Simulation summary

When a trigonal MgZnSe2(11-20) slab [P3m1, trigonal] (film thickness 10.4 Å) is calculated with PBE+D3(BJ), the valence band maximum below the vacuum level is 5.90 eV.
When a chalcopyrite CuInS2(110) slab (film thickness 7.9 Å) is calculated with DFT-r2SCAN, the valence band maximum below the vacuum level is 5.22 eV. As measured, CuInS2 (I-42d) has an ionisation energy of 5.05 eV.
We ran DFT-PBEsol on a t-HfO2(100) slab (film thickness 7.1 Å) and found that its valence band maximum below the vacuum level is 5.79 eV.
When a trigonal Ga2AlPAs2(11-20) slab [P3m1, trigonal] (film thickness 7.9 Å) is calculated with SCAN, the valence band maximum below the vacuum level is 5.46 eV.
We ran DFT-HSE06 on a tetragonal PbSnSe2(100) slab [P4/nmm, tetragonal] (film thickness 6.5 Å) and found that its valence band maximum below the vacuum level is 4.73 eV.
We ran PBE+D3(BJ) on a two-dimensional crystal of rhombohedral BiSbSe3 [R3m, rhombohedral] (2L) (remark: doubtful) and found that its valence band maximum below the vacuum level is 5.32 eV.
We ran DFT-PBEsol on a tetragonal rutile SnO2(001) slab (film thickness 4.8 Å) and found that its valence band maximum below the vacuum level is 6.24 eV. As measured, SnO2 (P42/mnm) has an ionisation energy of 7.9 eV.
We ran DFT-r2SCAN on a monoclinic FeNiB2(010) slab [P21/m, monoclinic] (film thickness 7.5 Å) (remark: doubtful) and found that its valence band maximum below the vacuum level is 5.31 eV.